Simulation summary

* LiAg2IBr2 (I-4m2, no. 119): r2SCAN+rVV10 average volume per atom 29.3 Å3/atom